| formula | case | theory | remark | ΔG°(25 °C) [kJ/mol] |
|---|---|---|---|---|
| the aqueous conversion of [Pb(CH2N5)(H2O)4]⁺ (roughly square pyramidal, singlet, ligand bound by 1 ring N) to [Pb(CH3N5)(OH)(H2O)]⁺ (trigonal pyramidal, singlet, ligand bound by 1 ring N, protonated at ring N) | balanced by liquid water; ligand, in any protonation state: 5-aminotetrazolate | PBE0-D3(BJ)/SMD//B3LYP-D4 with no outer waters | not checked against measurements | 2.5 |
| aqueous conversion of [Hf(C6H5O2)(OH)(H2O)5]²⁺ (dodecahedral, singlet, ligand bound by 1 phenolic O and 1 phenolic OH, protonated at coordinated phenolic O) to [Hf(C6H4O2)(H2O)6]²⁺ (dodecahedral, singlet, ligand bound by 2 phenolic O) | balanced by liquid water; ligand, in any protonation state: catecholate | PBE0-D3(BJ)/SMD//B3LYP-D4 with no outer waters | not checked against measurements | -11.8 |
| aqueous conversion of [Ga(C6H6O7)(H2O)4]⁺ (octahedral, singlet, ligand bound by 1 alcohol O and 1 carboxyl O, protonated at carboxyl O ×2) to [Ga(C6H7O7)(OH)(H2O)3]⁺ (octahedral, singlet, ligand bound by 1 alcohol OH and 1 carboxyl O, protonated at carboxyl O ×2 and coordinated alcohol O) | balanced by liquid water; ligand, in any protonation state: citrate | r²SCAN-D4/SMD//B3LYP-D4 with no outer waters | not checked against measurements | 15.3 |
| aqueous conversion of [Hg(C2H5NO2)(OH)]⁺ (distorted T-shaped, singlet, ligand bound by 1 amine N and 1 carboxyl O, protonated at carboxyl O) to [Hg(C2H5NO2)(OH)]⁺ (linear, singlet, ligand bound by 1 carboxyl O, protonated at amine N) | ligand, in any protonation state: glycinate | ωB97M-V/SMD//B3LYP-D4 with no outer waters | not checked against measurements | 1.8 |
| aqueous conversion of [Mn(HO2)2(H2O)4]⁺ (octahedral, quintet, ligand bound by 2 O, protonated at O ×2) to [Mn(HO2)(H2O2)(OH)(H2O)3]⁺ (octahedral, quintet, ligand bound by 1 O and 1 OH, protonated at O ×2 and coordinated O) | balanced by liquid water; ligand, in any protonation state: peroxide | LC-ωPBE-D3(BJ)/SMD//B3LYP-D4 with no outer waters | not checked against measurements | 14.8 |
| aqueous conversion of [MoF3(OH)(H2O)2] (distorted octahedral, triplet) to [MoF3(OH)(H2O)] (trigonal bipyramidal, triplet) | water gained or lost referenced to the liquid | r²SCAN-D4/SMD//B3LYP-D4 with no outer waters | not checked against measurements | 25.2 |
| aqueous conversion of [MnF2(H2O)4] (octahedral, sextet) to [MnF2(H2O)2] (tetrahedral, sextet) | water gained or lost referenced to the liquid | PBE0-D3(BJ)/SMD//B3LYP-D4 with no outer waters | not checked against measurements | -4.5 |
| the aqueous conversion of [Co(C2H3O3)(H2O)4]⁺ (octahedral, quartet, ligand bound by 1 alcohol OH and 1 carboxyl O, protonated at coordinated alcohol O) to [Co(C2H3O3)(H2O)3]⁺ (trigonal bipyramidal, quartet, ligand bound by 1 alcohol OH and 1 carboxyl O, protonated at coordinated alcohol O) | balanced by liquid water; ligand, in any protonation state: glycolate | r²SCAN-D4/SMD//B3LYP-D4 with no outer waters | not checked against measurements | 17.3 |
| aqueous conversion of [Ca(C4H4O6)(H2O)5] (dodecahedral, singlet, ligand bound by 2 alcohol OH and 1 carboxyl O, protonated at coordinated alcohol O ×2) to [Ca(C4H4O6)(H2O)6] (capped square antiprismatic, singlet, ligand bound by 2 alcohol OH and 1 carboxyl O, protonated at coordinated alcohol O ×2) | balanced by liquid water; ligand, in any protonation state: L-tartrate | r²SCAN-D4/SMD//B3LYP-D4 with no outer waters | not checked against measurements | 13.0 |
| aqueous conversion of [VO2Cl(H2O)3] (distorted octahedral, singlet) to [VOCl(OH)2] (tetrahedral, singlet) | water gained or lost referenced to the liquid | ωB97M-V/SMD//B3LYP-D4 with no outer waters | not checked against measurements | -21.8 |
| aqueous conversion of [VO(H3SiO4)(OH)2] (tetrahedral, singlet, ligand bound by 1 O, protonated at O ×3) to [VO2(H3SiO4)(H2O)3] (octahedral, singlet, ligand bound by 1 O, protonated at O ×3) | balanced by liquid water; ligand, in any protonation state: silicate | LC-ωPBE-D3(BJ)/SMD//B3LYP-D4 with no outer waters | not checked against measurements | 43.8 |
| the aqueous conversion of [Mg(C4H4O6)(H2O)5] (octahedral, singlet, ligand bound by 1 carboxyl O, protonated at alcohol O ×2) to [Mg(C4H4O6)(H2O)4] (octahedral, singlet, ligand bound by 1 alcohol OH and 1 carboxyl O, protonated at alcohol O and coordinated alcohol O) | balanced by liquid water; ligand, in any protonation state: L-tartrate | r²SCAN-D4/SMD//B3LYP-D4 with no outer waters | not checked against measurements | 7.7 |
| aqueous conversion of [Cr(HO2)2(OH)(H2O)3] (octahedral, quartet, ligand bound by 2 O, protonated at O ×2) to [Cr(HO2)(O2)(H2O)3] (octahedral, quartet, ligand bound by 3 O, protonated at O) | balanced by liquid water; ligand, in any protonation state: peroxide | PBE0-D3(BJ)/SMD//B3LYP-D4 with no outer waters | not checked against measurements | 7.1 |
| aqueous conversion of [RuO(O2)(OH)3]⁻ (trigonal bipyramidal, triplet, ligand bound by 1 O) to [RuO2(HO2)(OH)2]⁻ (trigonal bipyramidal, singlet, ligand bound by 1 O, protonated at O) | balanced by liquid water; ligand, in any protonation state: peroxide | r²SCAN-D4/SMD//B3LYP-D4 with no outer waters | not checked against measurements; a ligand is largely a radical, so the oxidation state is only formal | -9.5 |
| aqueous conversion of [Zn(C6H5O7)(H2O)3]⁻ (octahedral, singlet, ligand bound by 1 alcohol OH and 2 carboxyl O, protonated at coordinated alcohol O) to [Zn(C6H5O7)(H2O)2]⁻ (trigonal bipyramidal, singlet, ligand bound by 1 alcohol OH and 2 carboxyl O, protonated at coordinated alcohol O) | balanced by liquid water; ligand, in any protonation state: citrate | ωB97M-V/SMD//B3LYP-D4 with no outer waters | not checked against measurements | 7.3 |
| aqueous conversion of [MoO2F3(H2O)]⁻ (distorted octahedral, singlet) to [MoO2F3]⁻ (trigonal bipyramidal, singlet) | water gained or lost referenced to the liquid | ωB97M-V/SMD//B3LYP-D4 with no outer waters | not checked against measurements | -5.1 |
| formation of trigonal bipyramidal [Ta(OH)$_{5}$] (singlet) from distorted octahedral [TaO(OH)$_{3}$(H$_{2}$O)$_{2}$] (singlet) in water | water gained or lost referenced to the liquid | ωB97M-V/SMD//B3LYP-D4 with no outer waters | not checked against measurements | 4.1 |
| aqueous conversion of [TeO2(OH)2]²⁻ (seesaw, singlet) to [TeO3]²⁻ (trigonal pyramidal, singlet) | water gained or lost referenced to the liquid | r²SCAN-D4/SMD//B3LYP-D4 with no outer waters | not checked against measurements | -9.1 |
| the aqueous conversion of [TaO(C3H2O4)(OH)2(H2O)]⁻ (distorted octahedral, singlet, ligand bound by 2 carboxyl O) to [Ta(C3H2O4)(OH)4]⁻ (octahedral, singlet, ligand bound by 2 carboxyl O) | balanced by liquid water; ligand, in any protonation state: malonate | PBE0-D3(BJ)/SMD//B3LYP-D4 with no outer waters | not checked against measurements | -4.9 |
| the aqueous conversion of [Cu(C2H3N)(H2O)5]²⁺ (octahedral, doublet, ligand bound by 1 N) to [Cu(C2H3N)(H2O)4]²⁺ (square pyramidal, doublet, ligand bound by 1 N) | balanced by liquid water; ligand, in any protonation state: acetonitrile | PBE0-D3(BJ)/SMD//B3LYP-D4 with no outer waters | not checked against measurements | 2.9 |
| the aqueous conversion of [Si(C6H6O7)(OH)3]⁻ (trigonal bipyramidal, singlet, ligand bound by 1 alcohol O and 1 carboxyl O, protonated at carboxyl O ×2) to [Si(C6H5O7)(OH)2]⁻ (tetrahedral, singlet, ligand bound by 1 alcohol O and 1 carboxyl O, protonated at carboxyl O) | balanced by liquid water; ligand, in any protonation state: citrate | ωB97M-V/SMD//B3LYP-D4 with no outer waters | not checked against measurements | 4.1 |
| aqueous conversion of [Zn(CH4N2S)(H2O)5]²⁺ (octahedral, singlet, ligand bound by 1 S) to [Zn(CH4N2S)(H2O)3]²⁺ (tetrahedral, singlet, ligand bound by 1 S) | balanced by liquid water; ligand, in any protonation state: thiourea | ωB97M-V/SMD//B3LYP-D4 with no outer waters | not checked against measurements | 10.4 |
| aqueous conversion of [Co(SO3)(H2O)5] (octahedral, quartet, ligand bound by 1 O) to [Co(SO3)(H2O)4] (octahedral, quartet, ligand bound by 2 O) | balanced by liquid water; ligand, in any protonation state: sulfite | ωB97M-V/SMD//B3LYP-D4 with 12 explicit outer waters and a learned potential's vibrations | not checked against measurements; unsure by about 10 kJ/mol | 3.0 |
| aqueous conversion of [WO(HO2)(O2)2(H2O)]⁻ (distorted pentagonal bipyramidal, singlet, ligand bound by 5 O, protonated at O) to [WO(HO2)(O2)2]⁻ (pentagonal pyramidal, singlet, ligand bound by 5 O, protonated at O) | balanced by liquid water; ligand, in any protonation state: peroxide | r²SCAN-D4/SMD//B3LYP-D4 with no outer waters | not checked against measurements; a structure keeps a stray imaginary mode | -0.3 |
| aqueous conversion of [Al(NO3)(OH)(H2O)4]⁺ (octahedral, singlet, ligand bound by 1 O) to [Al(NO3)(OH)(H2O)3]⁺ (octahedral, singlet, ligand bound by 2 O) | balanced by liquid water; ligand, in any protonation state: nitrate | ωB97M-V/SMD//B3LYP-D4 with no outer waters | not checked against measurements | 8.2 |
| aqueous conversion of [MoO2F2(OH)]⁻ (distorted trigonal bipyramidal, singlet) to [MoO2F2(OH)(H2O)]⁻ (octahedral, singlet) | water gained or lost referenced to the liquid | r²SCAN-D4/SMD//B3LYP-D4 with no outer waters | not checked against measurements | 1.7 |
| the aqueous conversion of [Cu(C7H3NO4)(H2O)2] (square pyramidal, doublet, ligand bound by 2 carboxyl O and 1 ring N) to [Cu(C7H3NO4)(H2O)] (square planar, doublet, ligand bound by 2 carboxyl O and 1 ring N) | balanced by liquid water; ligand, in any protonation state: dipicolinate | r²SCAN-D4/SMD//B3LYP-D4 with no outer waters | not checked against measurements | 7.7 |
| the aqueous conversion of [Sn(C2H4NO2)(H2O)2]⁺ (distorted seesaw, singlet, ligand bound by 1 amine N and 1 carboxyl O) to [Sn(C2H5NO2)(OH)(H2O)]⁺ (trigonal pyramidal, singlet, ligand bound by 1 carboxyl O, protonated at amine N) | balanced by liquid water; ligand, in any protonation state: glycinate | PBE0-D3(BJ)/SMD//B3LYP-D4 with no outer waters | not checked against measurements | 0.7 |
| the aqueous conversion of [WO2(C2H5O2)(OH)(H2O)] (distorted octahedral, singlet, ligand bound by 1 alcohol O and 1 alcohol OH, protonated at coordinated alcohol O) to [WO2(C2H5O2)(OH)] (trigonal bipyramidal, singlet, ligand bound by 1 alcohol O and 1 alcohol OH, protonated at coordinated alcohol O) | balanced by liquid water; ligand, in any protonation state: ethylene glycol | ωB97M-V/SMD//B3LYP-D4 with no outer waters | not checked against measurements | 9.1 |
| the aqueous conversion of [Ni(C6H5O3)(H2O)4]⁺ (octahedral, triplet, ligand bound by 1 carbonyl O and 1 phenolic O) to [Ni(C6H5O3)(H2O)3]⁺ (square pyramidal, triplet, ligand bound by 1 carbonyl O and 1 phenolic O) | balanced by liquid water; ligand, in any protonation state: maltolate | r²SCAN-D4/SMD//B3LYP-D4 with no outer waters | not checked against measurements | 23.5 |
| aqueous conversion of [CuO(H2O)4]⁺ (square pyramidal, triplet) to [Cu(OH)2(H2O)3]⁺ (square pyramidal, singlet) | water gained or lost referenced to the liquid | LC-ωPBE-D3(BJ)/SMD//B3LYP-D4 with no outer waters | not checked against measurements | 15.9 |
| aqueous conversion of [Ag(C3H2O4)(H2O)2]⁻ (roughly seesaw, singlet, ligand bound by 2 carboxyl O) to [Ag(C3H2O4)(H2O)]⁻ (trigonal planar, singlet, ligand bound by 2 carboxyl O) | balanced by liquid water; ligand, in any protonation state: malonate | r²SCAN-D4/SMD//B3LYP-D4 with no outer waters | not checked against measurements | 0.3 |